Task: estimate the r²SCAN result for tetragonal In2 Li1 (I4/mmm).
Answer: formation energy -0.23 eV/atom

Task: estimate the r²SCAN result for rhombohedral Cs1 F6 Ta1 (R3) (no spin).
Answer: computed least direct gap 7.02 eV

Q: What does PBE0 give for monoclinic Na2 O4 W1 (C2/c)?
A: The computed band gap is 6.21 eV.

Q: What does r²SCAN give for orthorhombic Ga2 Ge2 Mg1 O8 (Cmce)?
A: The density is 5.36 g/cm³, the energy above competing phases is 36 meV/atom and the cohesive energy is 5.00 eV/atom.

Task: estimate the r²SCAN result for BeZrN2 (P63/mmc).
Answer: density 4.22 g/cm³

Q: What does DD-r2SCANH with spin-orbit coupling give for monoclinic La1 O4 V1 (P2_1/c)?
A: The excess of the least direct gap over the band gap by DD-r2SCANH is 0.11 eV.

Q: What does r²SCAN give for orthorhombic Li2 Lu1 Ni1 (Cmcm)?
A: The formation energy is -0.17 eV/atom.

Q: What does r2SCAN's bands fitted to HSE06's (with spin-orbit coupling) give for Pd2BrCl3 (P1) (temperature: 300, bands: hse06, carriers: holes, doping: 19)?
A: The band gap of the bands used, in HSE06 with spin-orbit coupling is 1.86 eV.

Q: What does r²SCAN give for cubic In1 Li1 Sb1 (F-43m)?
A: The share of sunlight that a flat surface absorbs is 55 %, the plasmonic quality −ε1/ε2 at 250 nm is 1.05, the reflectance at 250 nm is 61 %, the transmittance of daylight through a film 10 nm thick is 24 %, the contrast of the reflectance between polarisations at 250 nm is 0 points and the ratio of the second-greatest to the greatest of the three principal plasma energies is 1.

Q: What does r2SCAN, of the electrons alone give for orthorhombic Hf1 Li1 Te3 Tl1 (Cmcm)?
A: The refractive index is 3.423 and the birefringence is 0.577.

Task: estimate the HSE06 result for monoclinic H1 Na1 Te1 (P2_1/m).
Answer: computed band gap 2.95 eV

Task: estimate the r2SCAN+rVV10 result for cubic Au3 Br1 Rb4 (Im-3m).
Answer: computed Kane energy of the transition across the least direct gap 6.76 eV and computed height of the onset of absorption above the band gap 0.03 eV

Q: What does r²SCAN give for tetragonal Cd4 Sc1 Zr3 (I4/mmm)?
A: The spin polarisation of the current, negative for the minority spin is 0.0 %, the lowest plasma frequency of any direction is 1.37 eV, the highest plasma frequency of any direction is 2.02 eV, the resistivity times mean free path is 42.4 10⁻¹⁶ Ω m², the resistivity times mean free path, along the best axis is 35.2 10⁻¹⁶ Ω m² and the resistivity times mean free path, along the worst axis is 71.8 10⁻¹⁶ Ω m².

Task: estimate the r²SCAN result for Mg3Pt3Ge2Sb (I-4m2).
Answer: magnetic moment 0.00 μB/atom

Task: estimate the r2SCAN+rVV10 result for tetragonal Ca2 H5 Pd1 (I4mm).
Answer: magnetic moment 0.00 μB/atom

Task: estimate the r2SCAN+D4 result for GaGe3As (R-3m).
Answer: holes' least distance to the next band, among the states near their edge 0.00 eV, hole mass in the lightest direction 0.26 mₑ, hole mass in the heaviest direction 0.44 mₑ, holes' distance to the next band at their edge 0.00 eV, mean mass of the heavier carrier 0.30 mₑ and contrast between the electrons' and the holes' directions 6.0